SnS [Ama2]; r2SCAN+rVV10; calculated density 5.13 g/cm³; formation energy ΔEcp relative to the most competing phases 20 meV atom⁻¹; cohesive energy per atom 3.77 eV per atom [lab value: SnS (Pnma): cohesive energy 682 kJ/mol (heats of formation); SnS (herzenbergite, Pnma): density 5.2 g/cm³ (from X-ray cell)]
triclinic Cs6Ta5ReOCl2F32 [P1]; hybrid DFT (HSE06); calculated band gap 2.95 eV
hexagonal sodium hydride [P63/mmc]; DFT (r2SCAN); E_form -0.24 eV per atom [lab value: NaH (Fm-3m): formation enthalpy -13.8 kcal/mol]
monoclinic gadolinium pyrosilicate [P21/c]; DFT (r2SCAN); frequency of the lowest Γ-point optical mode 53 cm-1
(101)-oriented monoclinic Sc3S4 surface [C2/m]; DFT (r2SCAN); surface energy 0.63 J m⁻²
(011)-oriented orthorhombic NaIn2S3 surface [Immm]; r2SCAN+rVV10; work function φ 4.86 eV
monoclinic AgCdBS3 [Cc]; DD-RSH-CAM with spin-orbit coupling; calculated smallest vertical gap relative to the band gap Eg, both from DD-RSH-CAM 0.15 eV
iron pyrite (FeS2); DFT (r2SCAN); calculated band gap 0.92 eV
DyBiSbAsSe6 [P21/m]; r2SCAN+rVV10; calculated density 6.54 g/cm³; formation energy ΔEcp relative to the most competing phases 32 meV atom⁻¹
La2AsCl2 [R-3m]; DFT (LDA); calculated density 5.04 g/cm³; formation energy ΔEcp relative to the most competing phases 25 meV atom⁻¹; electronic density of states at the Fermi level N(EF) 0.34 per eV per atom
rhombohedral Bi4CuSnIr7Se11 [R3], temperature: 300; Boltzmann equation in PET-MAD, on a structure that the potential relaxed and DFT didn't; proportion of lattice thermal conductivity due to interband phonon tunnelling at room temperature (Boltzmann transport, machine-learned interatomic potential) 22.35 %; proportion of heat-carrying phonon scattering due to 4-phonon interactions at room temperature (Peierls-Boltzmann equation, machine-learning force field) 20.7 %; phonon MFP at 50% of cumulative κL at room temperature from the Boltzmann transport equation with an MLIP 14.1 nm; lattice thermal conductivity κa at room temperature (Boltzmann transport, ML potential) 0.74 W/m-K; lattice thermal conductivity along the b axis at room temperature from the Boltzmann transport equation with a machine-learning potential 0.74 W/m-K; c-axis phonon thermal conductivity κph at room temperature (Boltzmann transport equation, MLFF) 1.03 W/m-K
tetragonal Mg2Au [P4/nmm]; DFT (r2SCAN); bandwidth of hyperbolic dispersion 0.00 eV; C* 2; L* colour parameter 91; a* value 2; b* value 0.0; minimum plasma energy over polarizations 7.10 eV